According to r2SCAN, Na<sub>2</sub>LiLu<sub>3</sub>Rh<sub>3</sub>Sb<sub>3</sub> (No. 44) has an average distance from Na to its 8 nearest neighbors of 2.901 angstrom.